DFT results

1. alpha-aluminum oxide, Sb dopant on an Al site: hybrid DFT (HSE06) distance from the Sb atom to its nearest neighbour, O (charge +2) 1.92 Å, displacement of the Sb atom from the lattice site (charge +2) 0.01 Å, distance from the Sb atom to its nearest neighbour, O (charge 0) 2.10 Å, displacement of the Sb atom from the lattice site (charge 0) 0.28 Å, distance from the Sb atom to its nearest neighbour, O (charge -1) 2.07 Å, displacement of the Sb atom from the lattice site (charge -1) 0.61 Å
2. ZnF2(110), reaction Zn* + 2 F* + C2H6(g) → Zn vacancy + ZnF(C2H5)(g) + HF(g) at a top Zn atom (originally bonded to 5 F), 1.65 nm² cell: HSE06-D3(BJ)//r2SCAN+rVV10 (remark: r2SCAN+rVV10 missed its lab check on which materials etch) overall reaction energy per atom removed 4.24 eV
3. non-crystalline Ga-Zn oxide of metal composition Ga:Zn = 1:5, O atom (of those within 4 Å) whose 1s level changes most at an O vacancy (charge +2): LAK ΔSCF on r2SCAN geometries (remark: not checked against measurements; a learned potential made the glass; some sites include a lasting rearrangement of the glass) scatter (1σ) of the core-level O 1s binding-energy shift (over 8 sites) 0.65 eV
4. Si(001)–SiO2 interface model 3, O atom (bonded to 2 Si at 1.62 Å with an angle of 152°; 2.0 Å from the defect's centre; 0.1 Å into the amorphous SiO2 from the interface) at a Si dangling bond (backed by two Si and one O) with added F (charge 0; 0.2 Å into the Si from the interface) in a stack: hybrid DFT (HSE06) (remark: one small model of the interface) intrinsic-atomic-orbital (IAO) charge of O (ground state) -0.92 e
5. O(2×2)/Ru(0001) surface with hcp-site O at 1/4 ML coverage, surface Ru atom (bonded to O and 9 Ru, and to O and Ru of the adsorbate; 1.0 Å below the adsorbate-free surface's top heavy atom; one of 2 alike) beside reacted RuO4 (split into O2Ru (on Ru) and 2 × O (on Ru)), coverage 0.99 per nm²: PBEsol ΔSCF on r2SCAN+rVV10 geometries (remark: its lab check passed, but had no case like this; other products may be lower) core-level Ru 3d5/2 binding energy (from the Fermi level, calibrated to one measured line) 280.44 eV, core-level Ru 3d5/2 binding-energy shift (relative to the substrate's own line) 0.44 eV
6. 4H-SiC (P63mc), interstitial As, in the lowest form on its migration path: hybrid DFT (HSE06) (remark: a rival form or path lies close; not checked against measurements) relaxation volume (charge +1, Fermi level at the valence band top) 27.7 Å³, relaxation volume (charge +1, Fermi level at the conduction band bottom) 28.1 Å³
7. (Lu, Ta):ZrO2, antipolar orthorhombic Pbca, Lu/(all cations) = 3.12%, Ta/(all cations) = 3.12%, stress-free, one quasi-random Zr30LuTaO64 cell: r2SCAN+rVV10 effective coordination number of Lu 6.9, mean bond length of Lu 2.234 Å, effective coordination number of Zr 6.8, mean bond length of Zr 2.149 Å, effective coordination number of Ta 6.7, mean bond length of Ta 2.051 Å
8. reaction Mo((CH3)3CNH2)((CH3)3CN)N* → Mo((CH3)3CN)N* + (CH3)3CNH2* on Mo/N-terminated β-Mo2N(001): optB88-vdW//rev-vdW-DF2 (remark: this method puts whole depositions too far uphill; the program warned about an electronic state) reaction energy (each species adsorbed separately) 0.03 eV
9. substitutional Ti on the W site in freestanding 2H-WS2 monolayer: rev-vdW-DF2 (remark: such values missed their lab check) transition level above valence band (0/-1) 0.64 eV, transition level below conduction band (0/-1) 1.22 eV, transition level relative to the vacuum level (0/-1) -5.29 eV, transition level above valence band (-1/-2) 1.71 eV, transition level below conduction band (-1/-2) 0.16 eV, transition level relative to the vacuum level (-1/-2) -4.22 eV
10. bare Cu(111), (cyclopentadienyl)tris(dimethylamido)hafnium adsorbed on a full inhibitor layer of benzotriazole (bound by benzotriazole → C6H4N3* + ½ H2; 4.7 per nm²), less one molecule per cell,, 1.48 nm² cell: transition-state theory on rev-vdW-DF2//r2SCAN+rVV10 (remark: not checked against measurements; with estimated vibrations) log10 of the rate constant of molecular desorption in s⁻¹ (150 °C) 12.4
11. monoclinic hafnia (P2_1/c), Ti in an interstitial position, in its lowest form at each charge: DD-r2SCAN (remark: the spin is unsure; not checked against measurements) lowest principal value of the elastic dipole (positive if it expands the crystal) (charge +2, Fermi level at the valence band top) -2.0 eV, middle principal value of the elastic dipole (positive if it expands the crystal) (charge +2, Fermi level at the valence band top) 10.5 eV, highest principal value of the elastic dipole (positive if it expands the crystal) (charge +2, Fermi level at the valence band top) 22.0 eV
12. the reaction P2* → 2 P* on Si-terminated CoSi2(111): r2SCAN+rVV10//rev-vdW-DF2 (remark: the same calculation in rev-vdW-DF2 missed its lab check; the saddle has no imaginary mode on a rigid slab) activation barrier from the adsorbed reactant 0.52 eV
13. SiHI2* → SiI2* + H* on Mo(111): harmonic transition-state theory on rev-vdW-DF2 (remark: this method missed its lab check on barriers; the path may rise further; only an estimate, as no saddle converged; further bonds break past the saddle) log10 of the forward rate constant in s⁻¹ (200 °C) 12.1, log10 of the forward rate constant in s⁻¹ (300 °C) 12.1, log10 of the forward rate constant in s⁻¹ (400 °C) 12.1, log10 of the backward rate constant in s⁻¹ (300 °C, per site at unit coverages) 8.0
14. a-SiO2 surface with OH coverage of 4.1 nm⁻², etch step (*O)SiF3 + MeOH(g) → *OH + SiF3(OCH3)(g) (MeOH breaking the last Si-O back bond; once the site has reacted with 2 HF), at the Si that starts bonded to F at 1.56, F at 1.57, F at 1.57 and O at 1.60 Å, whose 1.60 Å bond breaks, 1.45 nm² cell: HSE06-D3(BJ)//r2SCAN+rVV10 with a ωB97M-V cluster correction (remark: not checked against measurements; a better way to the gas may need less; one patch of a glass that a learned potential made; one site of one small amorphous model; the surface is metastable, as it has a lower form) desorption energy of the gaseous product 0.66 eV
15. Ir(111), with a quarter layer of O in fcc hollows (2×2), O atom (bonded to 3 Ir of the surface) of adsorbed atomic O, coverage 0.98 per nm²: r2SCAN ΔSCF on r2SCAN+rVV10 geometries (remark: not checked against measurements) core-level O 1s binding-energy shift (relative to O bonded to 2 H in gaseous H2O, after adding the adsorbate-free surface's work function) -4.11 eV, initial-state part of the O 1s shift (relative to O bonded to 2 H in gaseous H2O, after adding the adsorbate-free surface's work function) 2.58 eV, final-state (screening) part of the O 1s shift (relative to O bonded to 2 H in gaseous H2O, after adding the adsorbate-free surface's work function) -6.69 eV
16. (Zn, Hf)-codoped w-GaN with Zn on 25% and Hf on 25% of cation sites, stress-free, one quasi-random Ga24Zn12Hf12N48 cell: hybrid DFT (HSE06) (remark: not checked against measurements) electromechanical coupling kt² 17.7 %
17. Se-substituted InAs (F-43m, 1.56% Se occupancy on the As site, 2.8×10²⁰ cm⁻³), periodic array of neutral dopants, at the undoped r2SCAN+rVV10 lattice, no spin-orbit coupling: DFT (r2SCAN) (remark: not checked against measurements) Fermi level above the conduction band edge (undoped host with as many electrons in rigid bands) 1.201 eV, density of states at the Fermi level (undoped host with as many electrons in rigid bands) 1.8e+21 per eV per cm³
18. low-density amorphous InGaZnO4 (5.24 g/cm³), O atom (bonded to 2 In, 1 Ga and 1 Zn; 3.71 Å from the defect) at an O vacancy (charge 0; the missing O was bonded to 2 In and 2 Zn; nearest metals In at 1.5 Å, Zn at 2.3 Å, In at 2.3 Å, Zn at 3.3 Å and Ga at 3.4 Å): LAK on r2SCAN geometries (remark: such values missed their lab check; a learned potential made the glass; the sign means little, as η is near 1) quadrupole coupling C_Q of ¹⁷O -1.46 MHz
19. Si44O66 model of amorphous SiOₓ with x = 1.5, reaction Si-Si + HF → Si-F + H-Si of one molecule with one Si-Si bond, at one 2.34 Å bond picked as typical, with the attacked Si bonded to 2 O and 2 Si, and the leaving Si to 4 Si at angles of 96°, 97° and 104° to the bond, with the molecule beside it, before it reacts: r2SCAN+rVV10 (remark: the glass is a bond-switching model) distance from the attacked Si to the leaving Si 2.34 Å, distance from the attacked Si to the molecule's F 2.93 Å, distance from the molecule's F to the transferred H 1.00 Å, distance from the leaving Si to the transferred H 3.06 Å
20. magnesium at the coincidence-lattice interface of rhodium (111) with the oxygen-terminated (0001) face of α-quartz SiO2, substituting for Rh 0.5 Å from the interface plane, towards the SiO2, one solute atom per 0.81 nm², matched at 13:4 surface cells, rotated by 13.9°, SiO2 strained by -1.5% and -1.5%: DFT (r2SCAN) (remark: not checked against measurements; an idealized interface, with no sites tried inside the SiO2; a lower, rearranged form isn't counted; the solute relaxes over 1 Å off that site) segregation energy from a substitutional site in bulk Rh (negative if bound) -2.26 eV
21. amorphous 1:2:1 indium-gallium-zinc oxide, O atom (bonded to 2 In and 1 Ga; 2.89 Å from the defect) at an O vacancy holding one H (charge -1; as H on metal; the missing O was bonded to 2 In and 1 Ga; nearest metals Ga at 1.6 Å, In at 1.9 Å, In at 2.3 Å, In at 3.2 Å and Zn at 3.3 Å): HSE06 on r2SCAN geometries (remark: such values missed their lab check; a learned potential made the glass; metals trap two of the electrons, and in HSE06 such forms are almost never as stable as charge +1) quadrupole coupling C_Q of ¹⁷O 5.68 MHz
22. Si (silicon), complex formed by substitutional Sb and H in an interstitial position, in its lowest form at each charge: DFT (r2SCAN) (remark: the pair may not be bound) lowest principal value of the elastic dipole (positive if it expands the crystal) (charge +2, Fermi level at the valence band top) 11.4 eV, middle principal value of the elastic dipole (positive if it expands the crystal) (charge +2, Fermi level at the valence band top) 11.6 eV, highest principal value of the elastic dipole (positive if it expands the crystal) (charge +2, Fermi level at the valence band top) 15.8 eV
23. the gas-phase dissociative electron attachment e⁻ + S2F2 → SSF⁻ + F, parent molecule: disulfur difluoride: r2SCAN-D4//ωB97X-D3(BJ) (remark: not checked against measurements) thermochemical threshold energy at 0 K 1.36 eV
24. an adlayer of NiCp on Ni/Si-terminated NiSi(111), 1.16 nm² cell: r2SCAN+rVV10//rev-vdW-DF2 (remark: not checked against measurements; a forced packing, past saturation) mean formation energy per adsorbate (5.2 per nm², against Ni(s), CH4(g) and H2(g)) 6.10 eV